| compound | space group | case | functional | remark | result |
|---|---|---|---|---|---|
| oxygen interstitial in an orthorhombic Hf0.5Zr0.5O2 capacitor with W(001) electrodes | - | 2.9 Å inside the electrode from interface 1, 7.5×10¹³ per cm² | HSE06 | one site in one model | Bader partial charge of O -1.36 e |
| O on N's site in a stack of amorphous HfO2 between TiN(111) electrodes with 5.2 more O per nm² | - | 1.1 Å inside the electrode from interface 1, at a site bonded to 6 Ti, 8.6×10¹³ per cm² | LAK | one site in one model | Bader partial charge of O -1.50 e |
| monoclinic ordered In0.125Al0.875N | Cm | O_N defect, an ordered alloy, on the 4b site with 3 Al + 1 In neighbours at a mean 1.92 Å | r2SCAN | - | oxygen Bader net charge at a total defect charge of +1 -1.69 e |
| diamond-cubic Ge | - | O_Ge defect | r2SCAN | - | oxygen Bader net charge at a total defect charge of 0 -1.22 e; oxygen Bader net charge at a total defect charge of -1 -1.27 e; oxygen Bader net charge at a total defect charge of -2 -1.28 e |
| zinc-blende AlAs | F-43m | O on As's site | r2SCAN | this charge state isn't settled | oxygen Bader net charge at a total defect charge of +1 -1.77 e; oxygen Bader net charge at a total defect charge of -1 -1.82 e |
| O on N's site in a stack of amorphous Ta2O5 between TiN(001) electrodes | - | 4.2 Å inside the electrode from interface 1, at a site bonded to 6 Ti, 8.6×10¹³ per cm² | LAK | one site in one model | Bader partial charge of O -1.48 e |
| O interstitial in a stack of monoclinic HfO2(010) between two Mo(110) electrodes | - | 3.4 Å inside the electrode from interface 1, 9.4×10¹³ per cm² | LAK | one site in one model | Bader partial charge of O -1.29 e |
| 2H-AlN | - | O_i defect | r2SCAN | - | oxygen Bader net charge at a total defect charge of +1 -1.08 e; oxygen Bader net charge at a total defect charge of 0 -1.15 e; oxygen Bader net charge at a total defect charge of -2 -1.77 e |
| cubic BAs | F-43m | O_i defect | r2SCAN | - | oxygen Bader net charge at a total defect charge of 0 -1.46 e |
| AlSb | F-43m | interstitial O | r²SCAN+rVV10 | - | oxygen Bader net charge at a total defect charge of 0 -1.47 e; oxygen Bader net charge at a total defect charge of -2 -1.79 e |
| zinc-blende InAs | F-43m | interstitial O | r²SCAN+rVV10 | - | oxygen Bader net charge at a total defect charge of 0 -1.21 e |
| 4H-SiC | - | O_C defect, on the 2b site with 4 Si neighbours at a mean 1.88 Å | r2SCAN | - | oxygen Bader net charge at a total defect charge of +2 -1.69 e; oxygen Bader net charge at a total defect charge of +1 -1.72 e; oxygen Bader net charge at a total defect charge of 0 -1.77 e |